Computed values

Task: estimate the r2SCAN shifted to the HSE06 gap result for ZnTeO<sub>3</sub> (P2<sub>1</sub>/c).
Answer: 589 nm refractive index along an indicatrix axis inclined at 10° to a 2.02, refractive index n along [010] at λ = 589 nm 2.05 and n(589 nm) at 29° from c 2.15

Q: What does r2SCAN shifted to the HSE06 gap give for Na4Zr3S8 (R-3m)?
A: The n(E ⊥ c) at 589 nm is 3.01 and the refractive index along the c axis at 589 nm is 2.41.

Q: What does r2SCAN shifted to the HSE06 gap with spin–orbit coupling give for K<sub>8</sub>Bi<sub>2</sub>Se (Immm)?
A: The n (E ∥ a, λ = 589 nm) is 2.66, the refractive index n along [010] at λ = 589 nm is 2.87 and the refractive index along the c axis at 589 nm is 2.85.

Q: What does r2SCAN shifted to the HSE06 gap give for BaAu(SeO<sub>3</sub>)<sub>2</sub> (C2/c)?
A: The 589 nm refractive index along an indicatrix axis inclined at 20° to a is 1.77, the n(589 nm) at 22° from c is 1.98 and the refractive index n along [010] at λ = 589 nm is 2.75.

Task: estimate the r2SCAN shifted to the HSE06 gap result for RaPd<sub>2</sub>S<sub>4</sub> (P2<sub>1</sub>/m).
Answer: n(589 nm, E ⊥ ab) 3.27, refractive index n along [010] at λ = 589 nm 3.45 and n (E ∥ a, λ = 589 nm) 3.81

Q: What does r2SCAN+rVV10 shifted to the HSE06 gap give for Ag<sub>3</sub>CuCl<sub>4</sub> (I-42m)?
A: The n(E ⊥ c) at 589 nm is 2.24 and the refractive index along the c axis at 589 nm is 2.10.

Q: What does r2SCAN shifted to the HSE06 gap give for BaSr<sub>2</sub>(BO<sub>3</sub>)<sub>2</sub> (C2/m)?
A: The n(589 nm) at 9° from c is 1.70, the refractive index n along [010] at λ = 589 nm is 1.74 and the refractive index (589 nm, nearly ⊥ bc plane) is 1.76.

Q: What does r2SCAN+rVV10 shifted to the HSE06 gap give for C<sub>3</sub>H<sub>5</sub>CdCl<sub>3</sub>N<sub>2</sub> (C2/c)?
A: The refractive index n along [010] at λ = 589 nm is 1.71, the n(589 nm) at 6° from c is 1.77 and the refractive index (589 nm, nearly ⊥ bc plane) is 1.81.

Q: What does r2SCAN+rVV10 shifted to the HSE06 gap give for C14H28Li4O20 (P-1)?
A: The 589 nm refractive index along an indicatrix axis inclined at 50° to a is 1.53, the 589 nm refractive index along an indicatrix axis inclined at 41° to a is 1.79 and the n(589 nm) at 31° from c is 1.80.

Q: What does r2SCAN shifted to the HSE06 gap give for CsCoIO<sub>6</sub> (P312)?
A: The n(E ⊥ c) at 589 nm is 2.06 and the refractive index along the c axis at 589 nm is 1.85.

Task: estimate the r2SCAN shifted to the HSE06 gap result for Np(SO<sub>4</sub>)<sub>2</sub> (C2/m).
Answer: refractive index n along [010] at λ = 589 nm 1.75, 589 nm refractive index along an indicatrix axis inclined at 34° to a 1.86 and n(589 nm) at 14° from c 2.01

Q: What does r2SCAN+U shifted to the HSE06 gap give for Ni<sub>2</sub>FeGeO<sub>6</sub> (P1)?
A: The real part of the refractive index at 589 nm with the electric field 57° off the b axis is 2.37, the n(589 nm) at 7° from c is 3.10 and the 589 nm refractive index along an indicatrix axis inclined at 15° to a is 3.49.

Task: estimate the r2SCAN shifted to the HSE06 gap result for NaBi3O4Br2 (Amm2).
Answer: n (E ∥ a, λ = 589 nm) 2.34, refractive index n along [010] at λ = 589 nm 2.34 and refractive index along the c axis at 589 nm 2.20

Task: estimate the r2SCAN+rVV10 shifted to the HSE06 gap result for BS (P-3m1).
Answer: n(E ⊥ c) at 589 nm 2.60 and refractive index along the c axis at 589 nm 2.17

Task: estimate the r2SCAN shifted to the HSE06 gap result for Mg2(PO4)(OH)·3H2O (P21/c).
Answer: n(589 nm) at 7° from c 1.53, refractive index n along [010] at λ = 589 nm 1.54 and refractive index (589 nm, nearly ⊥ bc plane) 1.55
When Mg2(PO4)(OH)·3H2O (P21/c) is measured, the refractive index is 1.542 (kovdorskite, at 589 nm, single value given for monoclinic crystal).

Q: What does r2SCAN+rVV10 shifted to the HSE06 gap give for Ba2AlSbSe5 (Cmc21)?
A: The n (E ∥ a, λ = 589 nm) is 3.22, the refractive index n along [010] at λ = 589 nm is 2.94 and the refractive index along the c axis at 589 nm is 3.07.

Q: What does r2SCAN shifted to the HSE06 gap give for LiBO<sub>2</sub> (P2<sub>1</sub>/c)?
A: The n(589 nm) at 10° from c is 1.51, the refractive index n along [010] at λ = 589 nm is 1.59 and the refractive index (589 nm, nearly ⊥ bc plane) is 1.63.

Q: What does r2SCAN shifted to the HSE06 gap with spin–orbit coupling give for cotunnite-type BaI<sub>2</sub>?
A: The n (E ∥ a, λ = 589 nm) is 2.11, the refractive index n along [010] at λ = 589 nm is 2.11 and the refractive index along the c axis at 589 nm is 2.12.

Q: What does r2SCAN shifted to the HSE06 gap give for BaGeRuO<sub>6</sub> (P312)?
A: The n(E ⊥ c) at 589 nm is 2.61 and the refractive index along the c axis at 589 nm is 2.27.

Q: What does r2SCAN shifted to the HSE06 gap give for SbO<sub>2</sub> (Pna2<sub>1</sub>)?
A: The n (E ∥ a, λ = 589 nm) is 2.25, the refractive index n along [010] at λ = 589 nm is 2.13 and the refractive index along the c axis at 589 nm is 2.24.
As measured, it has a refractive index of 2 (cervantite, at 589 nm, single value listed).

Task: estimate the r2SCAN+rVV10 shifted to the HSE06 gap result for C10H14N8NiO2 (C2/m).
Answer: 589 nm refractive index along an indicatrix axis inclined at 11° to a 1.56, n(589 nm) at 33° from c 1.61 and refractive index n along [010] at λ = 589 nm 1.79

Task: estimate the r2SCAN+rVV10 shifted to the HSE06 gap result for RbSnH (P21/m).
Answer: 589 nm refractive index along an indicatrix axis inclined at 5° to a 2.38, refractive index at 589 nm approximately along c* 3.00 and refractive index n along [010] at λ = 589 nm 4.30

Q: What does r2SCAN+U shifted to the HSE06 gap give for Sr<sub>3</sub>VSi<sub>2</sub>O<sub>8</sub> (P-3m1)?
A: The n(E ⊥ c) at 589 nm is 1.80 and the refractive index along the c axis at 589 nm is 1.83.

Q: What does r2SCAN shifted to the HSE06 gap give for Ag<sub>2</sub>V<sub>2</sub>O<sub>7</sub> (C2/m)?
A: The refractive index n along [010] at λ = 589 nm is 4.22, the 589 nm refractive index along an indicatrix axis inclined at 25° to a is 2.31 and the n(589 nm) at 45° from c is 4.67.

Task: estimate the r2SCAN shifted to the HSE06 gap result for BaHf<sub>4</sub>(PO<sub>4</sub>)<sub>6</sub> (R-3).
Answer: n(E ⊥ c) at 589 nm 1.66 and refractive index along the c axis at 589 nm 1.68

Q: What does r2SCAN+rVV10 shifted to the HSE06 gap give for BaYCuTeSe2 (Cmcm)?
A: The n (E ∥ a, λ = 589 nm) is 2.89, the refractive index n along [010] at λ = 589 nm is 2.79 and the refractive index along the c axis at 589 nm is 2.92.

Task: estimate the r2SCAN+rVV10 shifted to the HSE06 gap result for Cs2LiInSb2 (Ibam).
Answer: n (E ∥ a, λ = 589 nm) 3.54, refractive index n along [010] at λ = 589 nm 3.26 and refractive index along the c axis at 589 nm 3.68

Q: What does r2SCAN shifted to the HSE06 gap give for Cu<sub>4</sub>TiS<sub>4</sub> (I-42m)?
A: The n(E ⊥ c) at 589 nm is 3.29 and the refractive index along the c axis at 589 nm is 3.31.

Q: What does r2SCAN+rVV10 shifted to the HSE06 gap give for monoclinic GeAs (C2/m)?
A: The 589 nm refractive index along an indicatrix axis inclined at 6° to a is 3.93, the refractive index n along [010] at λ = 589 nm is 4.36 and the refractive index at 589 nm approximately along c* is 4.55.

Q: What does r2SCAN+U shifted to the HSE06 gap give for SrMn(BO<sub>3</sub>)<sub>2</sub> (R-3)?
A: The n(E ⊥ c) at 589 nm is 2.16 and the refractive index along the c axis at 589 nm is 1.92.

Task: estimate the r2SCAN+rVV10 shifted to the HSE06 gap result for CsRbCu2S2 (P21/m).
Answer: refractive index along the c axis at 589 nm 1.86, RI (589 nm, ⊥ bc plane) 2.09 and refractive index n along [010] at λ = 589 nm 2.51

Q: What does r2SCAN shifted to the HSE06 gap give for K4NaH5 (R-3m)?
A: The n(E ⊥ c) at 589 nm is 1.65 and the refractive index along the c axis at 589 nm is 1.64.